Computed values

Q: What does TASK give for O vacancy with added N near the amorphous SiO₂/amorphous InGaZnO₄ interface (model 2) (depth in a-InGaZnO₄ = 2.3 Å, relative to interface 1) (remark: one site in one model; a metastable level in HSE06; the glass itself may hold the carrier; the same calculation in HSE06 missed its lab check)?
A: The defect level (0/-1) above EV of a-InGaZnO₄ is 0.89 eV.